DFT results

clean (112̄0) face of InN, reaction Mg (adatom) + In (top layer) → Mg (top layer) + In (adatom) (an adatom's exchange into the top layer), lateral cell area of 1.40 nm² by RPBE//r2SCAN+rVV10 (remark: not checked against measurements) -> reverse barrier (largest rise from a minimum to a saddle) 1.69 eV
clean MgO(100) surface, ligand transfer O* + PF5 → O-PF4* + F*, which hands F to a top Mg atom (originally bonded to 5 O), A = 1.41 nm² per surface cell by RPBE//r2SCAN+rVV10 (remark: not checked against measurements; a higher saddle may lie on the way; a lower path may exist; includes a rearrangement of the surface; the saddle covers only part of the step; the saddle may be that of another motion) -> transition-state energy relative to the final state, ETS − EFS 0.30 eV
Si dangling bond back-bonded to three O atoms near the Si(001)/SiO₂ interface, model 3, 3.6 Å into the amorphous SiO2 from interface 2, total charge 0, reaction: Si• + H2O → Si-OH + H by HISS (remark: one path at one site in one model; the bonds that change differ from those named; the products have a lower arrangement; not checked against measurements) -> back-reaction barrier, Eb,rev 1.04 eV
Si DB backed by three C atoms near the 4H-SiC(0001)/Al₂O₃ interface, 0.8 Å into the 4H-SiC from interface 1, the Si face, (0001), of 4H-SiC against Al2O3, total charge 0, reaction: Si• + HCl → Si-Cl + H by HSE (remark: one path at one site in one model; a doubtful saddle; no saddle lies above both ends; the path dips below its end; not checked against measurements) -> back-reaction barrier, Eb,rev 0.72 eV
pristine GaP(110), etch step *GaBr2 + Br2(g) → *GaBr2-Br + Br (on 1 P), where Br is shared with Ga (Br2 splitting its Br-Br bond; once the site has reacted with 2 Br2), 1.25 nm² slab model by RPBE//r2SCAN+rVV10 (remark: not checked against measurements; a barrierless path may exist; a higher saddle may lie on the way; a lower path may exist; the molecule first splits at other atoms; the saddle covers only a later part of the step; the saddle covers only part of the step) -> back-reaction barrier 0.08 eV
hydroxylated α-cristobalite SiO₂(101) (single silanols, 4.9 OH/nm²), reaction In-O-H* + SiH3(NiPr2) → In-O-SiH3* + HNiPr2 (next cycle's ligand exchange; following O-H* + InMe3 → O-InMe2* + CH4 and then O-InMe2* + H2O → O-InMe(OH)* + CH4 and then O-InMe(OH)* + H2O → O-In(OH)2* + CH4; the grafted In is bonded to one O and one OH of the surface), lateral cell size 1.63 nm² by RPBE//r2SCAN+rVV10 (remark: r2SCAN+rVV10 missed its lab check on barriers; a barrierless path may exist; a lower path may exist; other bonds change too; the starting surface has a lower form) -> Ea,rev (from adsorbed products) 1.57 eV, overall energy barrier including desorption (largest rise from any state to a subsequent one) 0.93 eV
a C dangling bond (backed by three Si) near the interface of SiO2 on the polar faces of 4H-SiC, 0.8 Å into the 4H-SiC from interface 2, the C face, (000-1), of 4H-SiC against SiO2, total charge 0, reaction: C-H → bare C + H on a nearby anion by RPBE (remark: one path at one site in one model; the products have a lower arrangement; the same calculation in HSE06 missed its lab check) -> back-reaction barrier, Eb,rev 0.27 eV, ΔE = E_final − E_initial 2.25 eV
bare zinc-blende ZnS(110), etch step *SH + *SH → *S + H2S(g) (H2S forming from SH and a neighbouring SH; once the site has reacted with 2 HCl), A = 1.22 nm² per surface cell by RPBE//r2SCAN+rVV10 (remark: not checked against measurements; a higher saddle may lie on the way; a spin crossing wasn't calculated; other bonds change too; the initial surface may have a lower form; the path doesn't form the gaseous product; the saddle covers only a later part of the step; the saddle covers only part of the step) -> Ea,rev (from the adsorbed products) 0.77 eV